Compound  Case  Method  Remark  Result
CH3NCH adsorbed on Co/Si-terminated CoSi(100)  -  r2SCAN+rVV10//rev-vdW-DF2  the same calculation in rev-vdW-DF2 missed its lab check; the slab's lower magnetic state isn't used  ΔEf (vs. CH4(g), NH3(g), H2(g)) 2.03 eV
rearranged bare monoclinic HfO2(001) after replacement of 0.9 O/nm² with 2 Cl each  1.05 nm² slab cell  r2SCAN+rVV10  -  VBM of the upper half of the slab vs. vacuum -8.20 eV; E_LUMO − E_vac for the upper half of the slab -3.45 eV